Calculated properties

w-aluminum nitride, Ti-for-Al substitution complexed with an Y-for-Al substitution (Ti_Al–Y_Al), charge -1, spin 1, about Cs symmetry, nucleus: Ti with 5 N at 2.04 to 2.69 Å, part of the defect and with the most spin by hybrid DFT (HSE06) (remark: transition-metal guests' couplings missed their lab check; the orbital term is left out, and may be large) => dipolar hyperfine constant T for ⁴⁷Ti (A∥ = a_iso + 2T) -5.42 MHz